Calculated properties

formula, symmetry, system, functional, result
VPdS2, P-6m2, "neutral S-on-Pd antisite, 36-atom cell", r²SCAN, mean density of states in a window of roughly ±0.4 eV centred on EF 0.567 states/eV per atom
Cd3Zn2Se2Te3, R3m, "(11-20) surface, 6.5 Å film", HSE06, avg. NN distance rNN 2.593 angstrom; slab thickness between the outermost nuclei 5.064 angstrom; minimum interatomic distance 2.393 angstrom